Compound; Symmetry; Case; Theory; Remark; Result
Fe₃PdSb₈(110) surface; P2/m, #10; -; PET-MAD, on structures that it relaxed and DFT didn't; on (110), next to Fe; "H₂O dissociation barrier starting from the gas-phase molecule, with energies and relaxed structures from a machine-learned interatomic potential 0.72 eV; H₂O dissociation barrier from the adsorbed state, with energies and relaxed structures from a machine-learned interatomic potential 1.20 eV; E_TS for H₂O dissociation (relaxed and evaluated with an ML potential) 0.723 eV"
Hf2Ta2C3; R-3m; (10-17) surface; PET-MAD, on structures that it relaxed and DFT didn't; on (10−17), with the saddle 0.66 eV below the gas; H₂O dissociation barrier starting from the gas-phase molecule, with energies and relaxed structures from a machine-learned interatomic potential 0.00 eV
Ti3InN; Pm-3m; (100) surface; PET-MAD, on structures that it relaxed and DFT didn't; on the Ti2N side of (100), with the saddle 0.40 eV below the gas; H₂O dissociation barrier starting from the gas-phase molecule, with energies and relaxed structures from a machine-learned interatomic potential 0.00 eV
FeTa₂O₆(110) surface; P4₂/mnm, #136; -; PET-MAD, on structures that it relaxed and DFT didn't; on (110), O next to Ta, H to O; "H₂O dissociation barrier starting from the gas-phase molecule, with energies and relaxed structures from a machine-learned interatomic potential 0.05 eV; H₂O dissociation barrier from the adsorbed state, with energies and relaxed structures from a machine-learned interatomic potential 1.64 eV; E_TS for H₂O dissociation (relaxed and evaluated with an ML potential) 0.05 eV; E_ads(dissociated H₂O, adjacent fragments, MLIP//MLIP) -0.07 eV"